{"formula": "hydrolytic cleavage of the silicon–oxygen bond of the SiO2 model compound SiF3-OSi(OH)3 by H3O⁺ in aqueous acid", "case": "associative pathway, 6 additional explicit waters, etchant concentration 1 mol/L", "xc": "r²SCAN-D4/SMD//B3LYP-D4", "remark": "this method missed its lab check; no saddle was found, so a constrained structure stands in for it; probably too high, as the hydronium must stay beside the bond", "ΔG at 25 °C from the separated reactants to the first transition state (Si–O bond formation with hydrogen transfer) [kJ/mol]": 31.0}
{"formula": "reaction of H2SO4 with In(OH)2(H2O)–PH2 (model compound for InP) that cleaves the In–P linkage in aqueous solution", "case": "via initial addition of the incoming ligand to the metal, 1 M etchant as a preformed complex, 3 added explicit waters", "xc": "LC-ωPBE-D3(BJ)/SMD//B3LYP-D4", "remark": "this method missed its lab check; includes the metal's uptake of water; the metal may hold too few waters", "TS1 Gibbs energy minus the sum of the isolated reactant Gibbs energies (H transfer, T = 25 °C) [kJ/mol]": -26.2, "Gibbs free energy of Int-1 referenced to reactants at infinite separation, bond whole, no new group besides water on the metal, T = 25 °C [kJ/mol]": -68.6, "Gibbs free energy of TS2 (In–O bond formation) relative to the separated reactants at 25 °C [kJ/mol]": -35.5, "free energy at 25 °C of the third activated complex (cleavage of the In-P bond) with the separated reactants taken as zero [kJ/mol]": -49.5}
{"formula": "water-induced Si–Si bond scission in the Si(SiH3)(OH)2-SiH3 cluster model of silicon in aqueous solution", "case": "associative pathway in pure water, 6 extra explicit H2O", "xc": "ωB97M-V/SMD//B3LYP-D4", "remark": "this method missed its lab check; in ωB97M-V/SMD it lies below a neighboring minimum, so is no barrier from that side", "ΔG at 25 °C from the separated reactants to the first transition state (Si–O bond formation with hydrogen transfer) [kJ/mol]": 70.5}
{"formula": "wet-etch reaction in which aqueous OH⁻ breaks the Si-Si bond of silicon modeled as a Si(SiH3)F2-SiH3 cluster", "case": "1 extra explicit H2O, etchant concentration 1 mol/L, stepwise via adduct", "xc": "PBE0-D3(BJ)/SMD//B3LYP-D4", "remark": "this method missed its lab check; no saddle was found, so a constrained structure stands in for it; in ωB97M-V/SMD it lies below a neighboring minimum, so is no barrier from that side; with so few waters the separated reactants lie too high, so the etchant seems too reactive", "ΔG at 25 °C from the separated reactants to the first transition state (Si–O bond formation with hydrogen transfer) [kJ/mol]": 29.4}
{"formula": "Si–Ge bond oxidation in SiF3-Ge(SiH3)3 (SiGe model cluster) by aqueous HO2⁻", "case": "1 M etchant, +3 explicit H2O, multi-step oxidation", "xc": "r²SCAN-D4/SMD//B3LYP-D4", "remark": "this method missed its lab check; no saddle was found, so a constrained structure stands in for it", "first transition-state free energy referenced to the reactants at infinite separation (silicon–oxygen bond formation, 25 °C) [kJ/mol]": 17.8}
{"formula": "the aqueous cleavage of the Si-O bond of SiF3-OSiH3 (a cluster model of SiO2) by water", "case": "2 further explicit waters, in pure water, associative path", "xc": "r²SCAN-D4/SMD//B3LYP-D4", "remark": "this method missed its lab check; no saddle was found, so a constrained structure stands in for it", "first transition-state free energy referenced to the reactants at infinite separation (silicon–oxygen bond formation, 25 °C) [kJ/mol]": 19.9}
{"formula": "the aqueous cleavage of the Y-O bond of YCl2(H2O)-OY(OH)2(H2O) (a cluster model of Y2O3) by H2O2 (keeping its O-O bond)", "case": "3 further explicit waters, etchant at 1 mol/L, a path on which the metal first binds the new group", "xc": "LC-ωPBE-D3(BJ)/SMD//B3LYP-D4", "remark": "this method missed its lab check; includes the metal's uptake of water; the metal may hold too few waters; forms with a further bridge, which can be much lower, were left out", "first transition-state free energy referenced to the reactants at infinite separation (yttrium–oxygen bond formation, 25 °C) [kJ/mol]": -76.6, "ΔG of the second intermediate vs. separated reactants (bond intact, new ligand other than H2O on the metal, 25 °C) [kJ/mol]": -111.9, "ΔG‡ for Y-O cleavage with H transfer via TS3 measured from the separated reactants at 25 °C [kJ/mol]": -69.1, "ΔG of the product complex vs. separated reactants (25 °C) [kJ/mol]": -81.1}
{"formula": "silicon oxidation by aqueous H2O2 in the cluster approximation (Si-Si bond of Si(SiH3)(OH)2-SiH3)", "case": "1 M etchant, +2 explicit H2O, multi-step oxidation", "xc": "ωB97M-V/SMD//B3LYP-D4", "remark": "this method missed its lab check; in ωB97M-V/SMD it lies below a neighboring minimum, so is no barrier from that side", "free energy of TS1 with respect to the isolated reactants at 25 °C (Si–O formation with 2 H transfers) [kJ/mol]": 77.9, "G_rel of the 2nd TS (H transfer, 25 °C, reference: reactants at infinite separation) [kJ/mol]": 74.6}
{"formula": "aqueous oxidation of the Ge-Ge bond of Ge(OGeH3)(GeH3)2-GeH3 (a cluster model of germanium under its native oxide) by HO2⁻", "case": "1 M etchant, +3 explicit H2O, multi-step oxidation", "xc": "ωB97M-V/C-PCM//B3LYP-D4", "remark": "this method missed its lab check; no saddle was found, so a constrained structure stands in for it", "first transition-state free energy referenced to the reactants at infinite separation (germanium–oxygen bond formation, 25 °C) [kJ/mol]": 38.0}
{"formula": "aqueous oxidation of the Si-Ge bond of SiH2-Ge on an edge of a ten-atom cage cut from silicon and capped with H, as on a (100) face, with Si elsewhere (a cluster model of SiGe) by H2O2", "case": "1 M etchant, +3 explicit H2O, multi-step oxidation", "xc": "r²SCAN-D4/SMD//B3LYP-D4", "remark": "this method missed its lab check; in ωB97M-V/SMD it lies below a neighboring minimum, so is no barrier from that side", "free energy of TS1 with respect to the isolated reactants at 25 °C (Si–O formation with 2 H transfers) [kJ/mol]": 77.7}
{"formula": "aqueous Si-Cl bond breaking on post-halogen-etch Si (Si(SiH3)3-Cl cluster) with HF as the attacking species", "case": "1 extra explicit H2O, etchant concentration 1 mol/L, stepwise via adduct", "xc": "ωB97M-V/SMD//B3LYP-D4", "remark": "this method missed its lab check; in ωB97M-V/SMD it lies below a neighboring minimum, so is no barrier from that side", "ΔG at 25 °C from the separated reactants to the first transition state (Si–F bond formation with hydrogen transfer) [kJ/mol]": 41.8}
{"formula": "aqueous cleavage of the Ge-Ge bond of GeH3-GeH3 (a cluster model of germanium) by NH2O⁻", "case": "adduct-free direct pathway, 1 M etchant, 3 added explicit waters", "xc": "PBE0-D3(BJ)/SMD//B3LYP-D4", "remark": "this method missed its lab check; the vibrations don't confirm a saddle", "ΔG‡ of the first step (concerted Ge–O formation and Ge–Ge cleavage) measured from the separated reactants at 25 °C [kJ/mol]": 95.4}
{"formula": "oxidation of the Si–Si bond in the silicon cluster model SiF3-SiH2SiH3 by HO2⁻ in aqueous solution", "case": "1 M etchant, +3 explicit H2O, multi-step oxidation", "xc": "r²SCAN-D4/SMD//B3LYP-D4", "remark": "this method missed its lab check; no saddle was found, so a constrained structure stands in for it", "ΔG at 25 °C from the separated reactants to the first transition state (Si–O bond formation with hydrogen transfer) [kJ/mol]": 17.6}
{"formula": "aqueous-phase scission of the Si-O linkage by H2PO4⁻ in the Si(CH3)2(OH)-OSiH3 cluster representing an organosilicate low-κ dielectric", "case": "associative pathway, 3 additional explicit waters, etchant concentration 1 mol/L", "xc": "r²SCAN-D4/SMD//B3LYP-D4", "remark": "this method missed its lab check; in ωB97M-V/SMD it lies below a neighboring minimum, so is no barrier from that side", "ΔG at 25 °C from the separated reactants to the first transition state (Si–O bond formation with hydrogen transfer) [kJ/mol]": 83.3}
{"formula": "Si–O bond-breaking reaction of HF with the aluminum silicate cluster Si(OH)3-OAl(OH)2(H2O) in water", "case": "associative pathway, 3 additional explicit waters, etchant concentration 1 mol/L", "xc": "LC-ωPBE-D3(BJ)/SMD//B3LYP-D4", "remark": "this method missed its lab check; includes the metal's uptake of water; the metal may hold too few waters; forms with a further bridge, which can be much lower, were left out", "first transition-state free energy referenced to the reactants at infinite separation (silicon–fluorine bond formation, 25 °C) [kJ/mol]": 27.6, "ΔG(INT1, adduct) at 25 °C relative to separated reactants [kJ/mol]": 20.1}
{"formula": "aqueous cleavage of the Si-H bond of Si(OH)-H on an edge of a ten-atom cage cut from silicon and capped with H, as on a (100) face (a cluster model of silicon) by F⁻ with NH4⁺", "case": "3 extra explicit H2O, [preassociated etchant] = 1 M, associative mechanism", "xc": "r²SCAN-D4/SMD//B3LYP-D4", "remark": "this method missed its lab check; the vibrations don't confirm a saddle", "first transition-state free energy referenced to the reactants at infinite separation (silicon–fluorine bond formation, 25 °C) [kJ/mol]": 44.8}